{"formula": "ordered Sn₀.₂Si₀.₈C", "sg": "R3m", "xc": "DFT (PBEsol)", "unit cell dimension a [angstrom]": 3.175, "unit cell dimension c [angstrom]": 39.17}
{"formula": "CdPbSSe (11-20)", "sg": "P3m1", "case": "6.1 Å thick film", "xc": "HSE06@PBE", "computed lowest direct bandgap [eV]": 1.937}